Calculations on a C atom (bonded to 3 H and N) of intact adsorbed HNEtMe on Ru(0001) slab with an ordered (2×2) overlayer of O adatoms in threefold hcp positions (¼ monolayer) (coverage 0.99 per nm²) with RPBE ΔSCF on r2SCAN+rVV10 geometries (remark: not checked against measurements) yield a core-level C 1s binding-energy shift (relative to C bonded to 3 H and N in gaseous HNEtMe, after adding the adsorbate-free surface's work function) of -0.79 eV.